First-principles data

At the HSE06 on r²SCAN geometries level, an O atom (bonded to 1 In, 1 Ga and 1 Zn at 1.84 to 2.13 Å) in a-InGaZnO<sub>4</sub> at a low density of 5.24 g/cm³ (defect-free, melt-quenched sample 4) (remark: such values missed their lab check; a learned potential made the glass) shows a nuclear quadrupole coupling constant C_Q of ¹⁷O of 4.27 MHz.